When the (100) surface of AgCu7 (I4/mmm) (3.7 Å film) is calculated with MACE-MPA-0 (machine-learned potential), the γ_surf is 1.23 J/m2. We ran rVV10 on an Y_{Zr} center in orthorhombic GeSSe3Zr (Cmc2_1) (1 in 6) and found that its theoretical largest eigenvalue gap in the neighborhood of the Fermi level is 0.519 eV and its theoretical gap between the highest occupied and lowest unoccupied levels is 0.000 eV. We ran r2SCAN on a K_{Ba} center (8-fold site) in rhombohedral Ba4IrO6 (R-3c) (1 in 16) (remark: doubtful: the cells may differ in a second way, such as a distortion that only some of them made, so their differences needn't come from the stated change) and found that its substitution energy is 2.44 eV. We ran r2SCAN on Si substituting for Al (site 1 of 3) in GaAl3N2As2 (Pm) (1 in 12) and found that its DOS within ~0.4 eV of EF is 0.086 states/eV per atom. We ran r2SCAN on a neutral V_{Sb} center in trigonal Ba6RhSb2 (P31m) (27-atom cell, from the pure elements) (remark: doubtful: it includes the strain energy of another functional's geometry) and found that its ΔEf is 3.83 eV. We ran r2SCAN on tetragonal Co2CuRu (P4/mmm) and found that its DOS within ~0.4 eV of EF is 0.568 states/eV per atom, its spin polarisation near the Fermi level is -23.17 % and its maximum site-projected spin moment is 2.042 μ_B. We ran SCAN on a sheet of PbZnTe2 (R3m) (3 layers) (remark: doubtful) and found that its E_vac − E_CBM is 4.49 eV. When a freestanding sheet of monoclinic S4Se6Sn3Ti2 (Cm) (2 layers) is calculated with HISS (remark: doubtful), the VBM depth below vacuum is 6.66 eV. We ran r²SCAN+SOC on a (010) slab of orthorhombic Ag2In (Pnma) (6.3 Å film) and found that its work function φ is 4.04 eV. We ran PBEsol on MnB3 (C2/m) and found that its bulk modulus K is 278 GPa. We ran HSE06 on triclinic CuLiMgSSiTe3 (P1) and found that its me* is 0.37 m_0. We ran PBEsol on the (100) surface of MnPtCu2 (I4/mmm) (3.7 Å film) and found that its magnetic moment per atom is 1.15 μB/atom. When a Ta_{V} center in tetragonal Mo5Ti2V (I4/mmm) (1 in 4) is calculated with r²SCAN+SOC, the DOS within ~0.4 eV of EF is 1.009 states/eV per atom. When a neutral Te_{As} center (site 2 of 2) in triclinic As3BiLa6Te2 (P-1) (36-atom cell) is calculated with PBEsol, the DOS within ~0.4 eV of EF is 0.409 states/eV per atom. We ran r²SCAN+D4 on rhombohedral AuBi2Cs3Rb2 (R-3m) (remark: doubtful) and found that its hole eff. mass (directional harmonic avg.) is 1.005 m_0. When a Pt_{Cu} center in trigonal Cu3Ge2Sc3Si (P31m) (1 in 9) is calculated with r²SCAN+SOC, the DOS within ~0.4 eV of EF is 0.272 states/eV per atom.